DFT results

Q: What does LAK on r2SCAN geometries give for an In atom (with a share of the trapped electrons; neighbours O at 2.10, 2.16, 2.25 and 2.26 Å; nearest metal Ga at 2.63 Å; 1.86 Å from the defect) at an O vacancy (charge 0; the missing O was bonded to 2 In and 1 Ga; nearest metals Ga at 1.7 Å, In at 1.9 Å, In at 2.7 Å, In at 3.5 Å and In at 3.6 Å) in amorphous InGaZnO₄ (remark: such values missed their lab check, which had only other elements; a learned potential made the glass)?
A: The quadrupole coupling constant C_Q of ¹¹⁵In is -251 MHz and the quadrupole asymmetry parameter η is 0.56.